Simulation summary

At the r2SCAN molecular dynamics level, a recoiling P atom in InP (F-43m) (bonded to 4 In, 144-atom cell at 0 K, kicked about 3° off [110], 33° from pointing at a bonded neighbour, on a line that passes 0.2 Å from the P atom 4.2 Å ahead) (remark: not checked against measurements; may be off, as a trajectory didn't conserve energy well) shows a threshold displacement energy (for any lasting damage) of 16.4 eV and a threshold displacement energy (for a Frenkel pair, not necessarily of the struck atom) of 16.4 eV.